{"formula": "Be4Se3O", "sg": "Amm2", "xc": "HSE06", "calculated min. direct gap [eV]": 1.851}
{"formula": "scheelite ZrGeO4", "case": "-1.6% biaxial strain in the (100) plane", "xc": "LAK", "calculated band gap [eV]": 4.86}
{"formula": "Ca3MgSe4", "sg": "P-43m", "xc": "PBEsol", "lattice thermal conductivity at 300 K, averaged over x, y and z [W m-1 K-1]": 2.971, "direction-averaged lattice contribution to the thermal conductivity at 300 K with every element isotopically pure [W m-1 K-1]": 3.011}
{"formula": "Au-Li-Ag compound Au6LiAg", "sg": "Cmmm", "case": "+1.5% uniaxial strain along [010]", "xc": "r2SCAN", "lowest ω_opt(Γ) (< 0 if imaginary) [1/cm]": 48.81}
{"formula": "ordered Zn0.25Hg0.75Se", "sg": "Cm", "xc": "PBEsol", "G_Hill [GPa]": 16.07, "Young's modulus E in the Hill approximation [GPa]": 43.71, "max. Γ phonon freq. (computed cell) [1/cm]": 193.4, "ZnSe–HgSe mixing energy (P63mc endmembers as reference) [meV/atom]": 17.18, "VRH Poisson's ratio": 0.360, "longitudinal sound velocity vl (polycrystalline) [km/s]": 3.123}
{"formula": "titanium tantalum nitride Ti3TaN2", "sg": "Imm2", "xc": "r2SCAN", "remark": "doubtful: the average over energy may be far from the value at the Fermi level itself, and can even change the other way", "DOS within ~0.2 eV of EF [states/eV per atom]": 0.495}
{"formula": "Sc2SiGeSe6", "sg": "R3", "case": "-4.5% biaxial strain in the (0001) plane", "xc": "rVV10", "lowest ω_opt(Γ) (< 0 if imaginary) [1/cm]": 82.94}
{"formula": "HfCdZn", "sg": "P4/nmm", "case": "on the lattice of HfAgZn", "xc": "r2SCAN", "DOS within ~0.2 eV of EF [states/eV per atom]": 0.546, "ħω_p (directional average) [eV]": 4.549, "ħω_p,ab [eV]": 4.906, "ħω_p,c [eV]": 3.732, "directionally averaged resistivity–mean free path product [10⁻¹⁶ Ω m²]": 13.45, "ρλ figure of merit for basal-plane transport [10⁻¹⁶ Ω m²]": 11.54}
{"formula": "Pd2P4S11O", "sg": "P2", "xc": "HSE06", "calculated band gap [eV]": 2.09}
{"formula": "Cd3SnS3Te", "sg": "R3m", "xc": "r2SCAN", "remark": "without LO-TO splitting", "maximum zone-center phonon frequency (no LO-TO splitting) [1/cm]": 264}
{"formula": "Au2H2SeS", "sg": "Cm", "xc": "AFQMC", "cohesive energy [eV per atom]": 2.945}
{"formula": "Ca-La-Pt compound CaLaPt", "sg": "Cmcm", "xc": "PBEsol", "DOS within ~0.2 eV of EF [states/eV per atom]": 0.820, "G_Hill [GPa]": 16.72, "Young's modulus E in the Hill approximation [GPa]": 44.22, "VRH Poisson's ratio": 0.323, "longitudinal sound velocity vl (polycrystalline) [km/s]": 3.048, "transverse acoustic velocity vT in polycrystalline form [km/s]": 1.559}